Computed values

PET-OMat-S (machine-learned potential) run on CrMgS₄Sc (No. 74), Ti atom occupying a Sc lattice site, 1 in every 4 substituted finished: substitution energy = 1.5 eV